## In2SSe2 (I4_1md)
r2SCAN0 results
calculated band gap: 3.2 eV

## Mo2GeSi3 (Cm)
HSE06 results
calculated band gap: 0.0 eV